Simulation summary

Measurements on Sb2Te3 (R-3m) find a band gap of 0.3 eV (300 K). r2SCAN+rVV10 gives β-Sb2Te3 [C2/m] a calculated Eg of 0.00 eV. r2SCAN+rVV10 gives the 155Gd Mössbauer effect in gadolinium iodide GdI [R3̄m] a Gd IS (vs. SmPd₃ source) of 0.41 mm/s, a quadrupole coupling eQV_zz at the Gd site of -2.38 mm/s, a Vzz(Gd) of -5.40 ×10²¹ V/m² and an electric field gradient asymmetry η at the gadolinium nucleus of 0.00. DFT-r2SCAN predicts that the yttrium fluoride YF₃ [Cmcm] has an electron occupation of the 4d subshell per yttrium atom of 0.9, an occupied Y 4d band centre relative to the VBM of -2.39 eV, an electron occupation of the 2p subshell per fluorine atom of 5.6 and an occupied F 2p band centre relative to the VBM of -1.52 eV. DFT-r2SCAN gives intermetallic Hf₃Ni₂Rh [Cmmm] a hafnium 5d density of states at the Fermi energy per eV per hafnium atom of 0.68, a nickel 3d density of states at the Fermi energy per eV per nickel atom of 0.41 and a rhodium 4d density of states at the Fermi energy per eV per rhodium atom of 0.39. DFT-r2SCAN gives the silver hafnium sulfide AgHf₄S₈ [F4̄3m] (remark: metallic, and in good metals electrons carry most of the heat) a bulk-to-shear modulus ratio of 2.49, a longitudinal sound velocity of 4.04 km s⁻¹, a vt of 2.07 km s⁻¹, an average sound velocity of 2.32 km s⁻¹, a T_Debye of 244 K and a glass limit of κ_lat of 0.57 W m⁻¹ K⁻¹. DFT-r2SCAN gives AsCu₃Se₄ [P4̄3m] an unscreened Drude plasma frequency ħω_p of 2.86 eV, a position of the lowest plasmon resonance of 18.09 eV, a solar absorptance αs (opaque) of 65 %, a visible light transmission (VLT) through a 10 nm film of 52 % and an absorptive part ε2 of the interband dielectric function averaged from 800 to 2500 nm of 9.5. DFT-r2SCAN predicts that Cu₂Se₂TeZr [C2/m] has a bulk-to-shear modulus ratio of 2.10, a longitudinal sound velocity of 3.79 km s⁻¹, a vt of 2.05 km s⁻¹, an average sound velocity of 2.28 km s⁻¹, a T_Debye of 242 K and a glass limit of κ_lat of 0.55 W m⁻¹ K⁻¹. r2SCAN + spin-orbit coupling predicts that the lithium lanthanum selenide LiLaSe₂ [R3̄m] has a spin-splitting energy ΔE (VB) of 0.00 meV, a k-linear spin-splitting coefficient of the valence band of 0.00 eV Å, an energy separation of the spin-split conduction bands of 0.00 meV and a CB spin-splitting coefficient α of 0.00 eV Å. DFT-r2SCAN predicts that the palladium indium antimonide Pd₁₂InSb₃ [P4/mmm] has an imaginary dielectric function ε2 (interband only) at 0.5 eV of 39, an imaginary dielectric function ε2 (interband only) at 0.75 eV of 29, an imaginary dielectric function ε2 (interband only) at 1 eV of 38, an imaginary dielectric function ε2 (interband only) at 1.25 eV of 40, an imaginary dielectric function ε2 (interband only) at 1.5 eV of 44 and an imaginary dielectric function ε2 (interband only) at 2 eV of 33. r2SCAN+rVV10 predicts that C₁₂H₈AgN₃O₅ [P1̄] has an E above hull of 387 meV per atom, a cohesive energy Ec of 5.09 eV per atom and a calculated density of 2.29 g/cm3. DFT-r2SCAN gives CdO₁₂P₄Sr [P2₁/c] a conduction-band effective mass of 0.57 m₀. DFT-r2SCAN gives intermetallic BaRhPd₂In₄ [R3̄m] a Pd–In nearest-neighbor distance of 2.77 Å, a Rh–In nearest-neighbor distance of 2.79 Å and a Ba–In nearest-neighbor distance of 3.55 Å.